## amorphous In-Zn oxide (In:Zn = 1:5), O atom (bonded to 1 In and 3 Zn; 2.91 Å from the defect) at an O vacancy holding one H (charge -1; as H on metal; the missing O was bonded to 1 In and 3 Zn; nearest metals Zn at 1.6 Å, Zn at 1.9 Å, In at 2.1 Å, Zn at 2.5 Å and Zn at 3.1 Å)
HSE06 on r2SCAN geometries results
remark: such values missed their lab check; a learned potential made the glass; it may ionize in a larger cell; metals trap two of the electrons, and in HSE06 such forms are almost never as stable as charge +1
oxygen-17 quadrupolar coupling C_Q: 2.79 MHz

## amorphous oxide of In and Ga in the atomic ratio 1:5, O atom (bonded to 3 Ga; 3.73 Å from the defect) at an O vacancy (charge +2; the missing O was bonded to 4 Ga; nearest metals Ga at 2.2 Å, Ga at 2.3 Å, Ga at 3.1 Å, Ga at 3.1 Å and Ga at 3.1 Å)
HSE06 on r2SCAN geometries results
remark: such values missed their lab check; a learned potential made the glass; includes a lasting rearrangement of the glass
oxygen-17 quadrupolar coupling C_Q: 5.01 MHz

## amorphous In-Ga-Zn-O (In:Ga:Zn = 10:1:1), O atom (bonded to 3 In and 1 Ga at 1.94 to 2.29 Å), pristine structure from quench run 5
HSE06 on r2SCAN geometries results
remark: such values missed their lab check; a learned potential made the glass
oxygen-17 quadrupolar coupling C_Q: 5.17 MHz

## amorphous In-Ga-Zn oxide (In:Ga:Zn = 1:4:1), O atom (bonded to 1 In and 3 Ga at 1.86 to 2.55 Å), defect-free, quenched sample 5
HSE06 on r2SCAN geometries results
remark: such values missed their lab check; a learned potential made the glass
oxygen-17 quadrupolar coupling C_Q: 3.98 MHz

## amorphous oxide of In and Ga in the atomic ratio 1:2, O atom (bonded to 2 In and 2 Ga; to 1 In and 2 Ga without the defect; 2.49 Å from the defect) at an O vacancy (charge 0; the missing O was bonded to 3 Ga; nearest metals Ga at 1.4 Å, Ga at 1.6 Å, Ga at 2.3 Å, In at 3.2 Å and In at 3.7 Å)
HSE06 on r2SCAN geometries results
remark: such values missed their lab check; a learned potential made the glass; includes a lasting rearrangement of the glass
oxygen-17 quadrupolar coupling C_Q: 3.01 MHz

## Ga2O3 (amorphous), O atom (bonded to 4 Ga; 3.42 Å from the defect) at an O vacancy holding two H (charge +2; as one H on metal and a hydroxyl; the missing O was bonded to 3 Ga; nearest metals Ga at 1.9 Å, Ga at 2.3 Å, Ga at 2.5 Å, Ga at 2.7 Å and Ga at 2.9 Å)
r²SCAN results
remark: such values missed their lab check; a learned potential made the glass
oxygen-17 quadrupolar coupling C_Q: 2.44 MHz
ηQ: 0.56

## amorphous In-Ga-Zn-O (In:Ga:Zn = 4:1:1), O atom (bonded to 2 In and 1 Ga at 1.91 to 2.13 Å), pristine structure from quench run 5
r²SCAN results
remark: such values missed their lab check; a learned potential made the glass
oxygen-17 quadrupolar coupling C_Q: 5.29 MHz
ηQ: 0.34

## amorphous In-Ga-Zn-O (In:Ga:Zn = 2:1:2), O atom (bonded to 4 Zn; 3.72 Å from the defect) at an O vacancy (charge +2; the missing O was bonded to 1 In and 3 Zn; nearest metals Zn at 1.9 Å, Zn at 2.4 Å, Zn at 2.4 Å, In at 2.6 Å and Zn at 3.1 Å)
LAK on r2SCAN geometries results
remark: such values missed their lab check; a learned potential made the glass
oxygen-17 quadrupolar coupling C_Q: -1.88 MHz